Computed values

Q: What does PBEsol on HSE06 geometries give for Pd on Si's site in 4H-SiC [P63mc] (4H polytype, charge -1, spin 3/2, on the hexagonal site of Si, about C3v symmetry, nucleus: C with 4 Si at 1.87 to 1.90 Å, 4.79 Å from the atom with the most spin, mean of 3 alike)?
A: The isotropic ¹³C hyperfine coupling a is 3.94 MHz, the axial ¹³C hyperfine coupling b (A∥ = a + 2b) is 0.72 MHz and the net spin on the atom (in its Voronoi cell) is 0.020 electrons.

Q: What does DD-PBE0 on HSE06 geometries give for S_{C} in cubic carbon [Fd-3m] (charge -1, spin 1/2, about C2v symmetry, nucleus: C with 3 C at 1.44 to 1.54 Å and 1 S at 1.71 Å, 1.71 Å from the atom with the most spin, mean of 2 alike) (remark: probably depends on the cell's size)?
A: The isotropic ¹³C hyperfine coupling a is 6.22 MHz, the axial ¹³C hyperfine coupling b (A∥ = a + 2b) is 1.45 MHz and the net spin on the atom (in its Voronoi cell) is 0.021 electrons.